Calculations on gaseous SiH2ClBr⁻ (doublet, anion of: bromochlorosilane) with ωB97X-D3(BJ) yield a H-Si-H angle of 108 degrees.

Calculations on gaseous SiH2FCl⁻ (doublet, anion of: chlorofluorosilane) with ωB97X-D3(BJ) (remark: the ion is at best metastable) yield a H-Si-H angle of 109 degrees.